Task: estimate the rev-vdW-DF2//r2SCAN+rVV10 result for the reaction SiH3(NiPr2) → C6H16NSi* + H* (by C-H scission; SiH3(NiPr2) = (diisopropylamino)silane) on bare Mo(110) surface (1.12 nm² supercell) (remark: r2SCAN+rVV10 missed its lab check on barriers).
Answer: surface reaction barrier starting from the adsorbed state 0.69 eV and ETS relative to the separated reactants -2.22 eV

Q: What does rev-vdW-DF2//r2SCAN+rVV10 give for the reaction O-H* + MoO2Br2 → O-MoOBr2(OH)* on amorphous Ta2O5 with 4.7 OH/nm² (1.27 nm² supercell) (remark: r2SCAN+rVV10 missed its lab check on barriers; a higher saddle may lie on the way; includes a surface proton's move; one patch of a glass that a learned potential made; other bonds change too; the slab has a lower form)?
A: The surface reaction barrier starting from the adsorbed state is 0.16 eV.

Task: estimate the optB88-vdW//r2SCAN+rVV10 result for the reaction OH* + ethanedithiol → C2H5S2* + H2O (ethanedithiol = 1,2-ethanedithiol) on amorphous Al2O3 with 7.2 OH/nm² (1.11 nm² supercell) (remark: r2SCAN+rVV10 missed its lab check on barriers; one patch of a glass that a learned potential made; the slab has a lower form).
Answer: surface reaction barrier starting from the adsorbed state 0.58 eV and ETS relative to the separated reactants -0.53 eV

Q: What does ωB97M-V//r2SCAN+rVV10 give for the etch step (*Si)2(*SiH)SiH + HF(g) + NH3(g) → (*Si)2(*SiH)SiF + H2(g) + NH3(g) (HF replacing H, with NH3 as the proton's relay) on Si(100)-(2×1), with one H on each dimer atom (1.18 nm² cell) (remark: r2SCAN+rVV10 missed its lab check on barriers; a barrierless path may exist; a higher saddle may lie on the way; the saddle covers only a later part of the step)?
A: The E(TS) − E(adsorbed state) is 0.77 eV and the transition state energy with respect to the separated reactants is -0.11 eV.

Task: estimate the RPBE//r2SCAN+rVV10 result for the reaction SiCl3* + H* → SiCl2* + HCl(g) (elimination from an adsorbed fragment; the group's Cl leaves with the other site's H, and its Si atom bonds to that site) at two bonded surface atoms (Ge-SiCl3 and Ge-H) on silicon (110) passivated with hydrogen except at the sites involved (1.25 nm² supercell) (remark: not checked against measurements; the saddle may be that of another motion).
Answer: barrier height ΔE‡ 2.23 eV and activation barrier for the reverse reaction, starting from the adsorbed products 0.33 eV

Task: estimate the r2SCAN+rVV10 result for the reaction nPrCOOH → C4H7O2* + H* (by C-H scission; nPrCOOH = butanoic acid) on bare Ru(0001) surface (1.01 nm² supercell) (remark: this method missed its lab check on barriers).
Answer: surface reaction barrier starting from the adsorbed state 0.24 eV and ETS relative to the separated reactants -1.03 eV

Q: What does HSE06-D3(BJ)//r2SCAN+rVV10 give for the reaction SiMe3(NMe2) → SiMe3* + NMe2* (dissociative adsorption) on pristine Cu2O(111) surface (1.24 nm² surface cell) (remark: r2SCAN+rVV10 missed its lab check on barriers; the reference surface relaxed to a lower form)?
A: The barrier height referenced to the adsorbed state is 1.05 eV, the ETS relative to separated reactants is -0.77 eV and the energy barrier of the reverse step is 0.66 eV.

Task: estimate the HSE06-D3(BJ)//r2SCAN+rVV10 with a ωB97M-V cluster correction result for the reaction GeH4(g) → GeH3* + H* (dissociative adsorption) at the two atoms of one dimer (bare Ge and bare Ge) on otherwise H-terminated Ge(001)-(2×1) (2.56 nm² surface cell) (remark: r2SCAN+rVV10 missed its lab check on barriers).
Answer: barrier height referenced to the adsorbed state 0.84 eV, ETS relative to separated reactants 0.40 eV, energy barrier of the reverse step 2.34 eV and overall barrier height, largest energy difference between any state and a later, higher one 0.84 eV

Task: estimate the RPBE//r2SCAN+rVV10 result for the ligand transfer F* + Si(CH3)4 → CH3* + SiF(CH3)3, which hands CH3 to a top Si atom (originally bonded to 3 O and 1 F) on SiO2(101) (α-cristobalite) with 4.9 F nm⁻² (1.63 nm² surface cell) (remark: r2SCAN+rVV10 missed its lab check on barriers).
Answer: E(TS) − E(adsorbed state) 2.92 eV, transition state energy with respect to the separated reactants 3.16 eV, reverse activation barrier relative to the adsorbed products 3.18 eV and overall activation energy with desorption included, taken as the largest climb from any state to a later one 3.16 eV

Task: estimate the r2SCAN+rVV10 result for the reaction Si-O + CH3OH → Si-OCH3 + H-O of one molecule with one Si-O bond in organosilicate glass (SiCOH) with CH3/Si = 2/3 (Si27C18O45H54 model) (at the bond giving the lowest saddle point located) (remark: barely checked against measurements; the glass is a bond-switching model; probably about 0.2 eV too low, to judge by coupled cluster on molecules).
Answer: energy barrier relative to the most stable pre-reaction complex at the bond 1.28 eV

Q: What does r2SCAN+rVV10 give for the reaction Ru(dmbd)(CO)3 → Ru(dmbd)(CO)2* + CO* (Ru(dmbd)(CO)3 = tricarbonyl(2,3-dimethylbutadiene)ruthenium) at a full inhibitor layer of butanethiol (bound by BuSH → C4H9S* + ½ H2; 5.6 per nm²) on bare TiN(100) (1.78 nm² cell) (remark: not checked against measurements; from a constrained structure, not a true saddle; its electronic state is in doubt; the inhibitors move aside, over an unknown barrier; the reference layer relaxed to a lower form)?
A: The surface reaction barrier starting from the adsorbed state is 6.09 eV.

Q: What does rev-vdW-DF2//r2SCAN+rVV10 give for the reaction O-H* + Ta(NMe2)5 → O-Ta(NMe2)4* + HNMe2 (first ligand exchange) on amorphous HfO2 with 6.7 OH/nm² (1.19 nm² surface cell) (remark: r2SCAN+rVV10 missed its lab check on barriers; a barrierless path may exist; a more strongly bound state lies off this path; one patch of a glass that a learned potential made)?
A: The barrier height referenced to the adsorbed state is 0.27 eV.

Q: What does rev-vdW-DF2//r2SCAN+rVV10 give for the reaction GaH(g) + H* → GaH2* (insertion in a surface bond) at a surface In atom on H-covered InN(0001) (H on three top atoms in four, 1.30 nm² cell) (remark: not checked against measurements)?
A: The barrier height referenced to the adsorbed state is 0.85 eV, the ETS relative to separated reactants is -1.32 eV, the energy barrier of the reverse step is -0.03 eV and the overall barrier height, largest energy difference between any state and a later, higher one is 0.88 eV.

Task: estimate the r2SCAN+rVV10 result for the reaction [C2H3O2]* + Hf(OtBu)4 → OtBu* + [C2H3O2]Hf(OtBu)3 (Hf(OtBu)4 = tetrakis(tert-butoxo)hafnium) at a full inhibitor layer of acetic acid (bound by AcOH + NH2* → C2H3O2* + NH3; 4.3 per nm²), less one molecule per cell, on amorphous Si3N4 film surface with NH2 and NH site densities of 4.3 and 4.3 nm⁻², respectively (1.16 nm² supercell) (remark: not checked against measurements; an unconfirmed saddle; crowded by its periodic images; its edge-sharing tetrahedra may be unusually reactive; one patch of a glass that a learned potential made; the slab has a lower form).
Answer: surface reaction barrier starting from the adsorbed state 3.22 eV

Task: estimate the rev-vdW-DF2//r2SCAN+rVV10 result for the reaction CF3C2H4SH → C3H4F3S* + H* (by C-H scission) on bare Cu(111) surface (0.88 nm² supercell) (remark: r2SCAN+rVV10 missed its lab check on barriers).
Answer: surface reaction barrier starting from the adsorbed state 1.49 eV and ETS relative to the separated reactants 0.75 eV

Q: What does optB88-vdW//r2SCAN+rVV10 give for the reaction Ru(acac)2(CO)2 → Ru(acac)(CO)2* + acac* (with further changes of bonds; Ru(acac)2(CO)2 = bis(acetylacetonato)dicarbonylruthenium) on bare C54-TiSi2(001) (1.57 nm² cell) (remark: r2SCAN+rVV10 missed its lab check on barriers; a higher saddle may lie on the way; a lower, reacted state exists; crowded by its periodic images; includes a rearrangement of the surface; its electronic state is in doubt; other bonds change too; the adsorbed molecule has a nearly broken bond; the slab has a lower form)?
A: The surface reaction barrier starting from the adsorbed state is 1.10 eV.

Q: What does r2SCAN+rVV10 give for the reaction SiH2Cl2(g) → SiHCl2* + H* (dissociative adsorption) at the two atoms of one dimer (bare Si and bare Si) on clean Si(001)-2×1, with one Ga atom just under the site (2.36 nm² cell) (remark: this method missed its lab check on barriers)?
A: The barrier height referenced to the adsorbed state is 0.17 eV, the ETS relative to separated reactants is -0.20 eV, the energy barrier of the reverse step is 2.25 eV and the overall barrier height, largest energy difference between any state and a later, higher one is 0.17 eV.

Task: estimate the r2SCAN+rVV10 result for the reaction O-H* + (O)2GaMe* → (O)3Ga* + CH4 (later ligand exchange; following O-H* + GaMe3 → O-GaMe2* + CH4 and then O-H* + O-GaMe2* → (O)2GaMe* + CH4; the grafted Ga is bonded to two O and two OH of the surface) on hydroxylated β-Ga2O3(010) with 5.8 terminal and 5.8 bridging OH/nm² (1.37 nm² surface cell) (remark: this method missed its lab check on barriers).
Answer: E_act 1.56 eV and Ea,rev (from adsorbed products) 1.19 eV

Q: What does rev-vdW-DF2//r2SCAN+rVV10 give for the reaction HfCp2Me2 → Hf(C5H5)2Me* + Me* (HfCp2Me2 = bis(cyclopentadienyl)dimethylhafnium) on bare W(110) surface (1.13 nm² supercell) (remark: r2SCAN+rVV10 missed its lab check on barriers; the adsorbed molecule has a nearly broken bond)?
A: The surface reaction barrier starting from the adsorbed state is 1.92 eV.

Task: estimate the HSE06-D3(BJ)//r2SCAN+rVV10 result for the etch step CH2F2(g) → CH2F (on 1 N) + F (on 1 Ga) (CH2F2 breaking its C-F bond) on clean GaN(10-10) (0.99 nm² surface cell) (remark: not checked against measurements).
Answer: E_act (adsorbed reactants → TS) 1.58 eV, TS energy relative to isolated reactants 1.00 eV, Ea (reverse) 3.63 eV and ΔE‡_overall (maximum of Ej − Ei with state j after state i) 1.58 eV